compound & system & theory & closest bonding distance of adsorbate O to surface Ge [Å] & largest change in carbon-oxygen bond length on adsorption [Å] & largest change in oxygen-hydrogen bond length on adsorption [Å] \\
\hline
EtOH adsorbed on bare Ge(100), with buckled dimers (p(2×2)) & coverage 0.78 per nm², intact & r2SCAN+rVV10 & 2.12 & 0.039 & 0.010 \\